| Formula | Space group | Method | D_calc [g/cm3] | Average distance from each atom to its closest neighbor [angstrom] | a-axis length [angstrom] | b lattice parameter [angstrom] | Lattice constant c [angstrom] | avg. NN distance at the Nb site (8 neighbors) [angstrom] |
|---|---|---|---|---|---|---|---|---|
| Hf2NbTiO8 | Pmm2 | DFT-LDA | 8.537 | 2.001 | 3.484 | 6.966 | 5.016 | 2.129 |